Simulation summary

* R-3m Ba2PCl(10-14) on Fd-3m Si(110), fit 2: r²SCAN+rVV10 work of separation 1.24 J/m², shortest distance across 2.29 Å, interface dipole -2.93 eV